| formula | symmetry | method | lowest zone-centre optic mode frequency (negative when imaginary) [cm⁻¹] |
|---|---|---|---|
| HfS2 | Fd-3m | DFT-PBE | 48.47 |